DFT results

Crystal & Space group & Method & Bulk modulus [GPa] \\
\hline
Ga5N3Se2S & Pmm2 & PET-OMAD-S (machine-learned potential) & 100 \\
Li4NbSnF12 & C2/m & PET-MAD-S 1.6 (machine-learned potential) & 63 \\
FeRhCo2 & I-4m2 & DFT (PBEsol) & 177 \\
Cd2HgS2Se & Imm2 & DFT (PBEsol) & 58 \\